Compound & Symmetry & Functional & Hole effective mass (harmonic mean over directions) [m_0] \\
\hline
Be1 Li2 S4 Sn1 & I-4, No. 82 & r2SCAN & 0.672 \\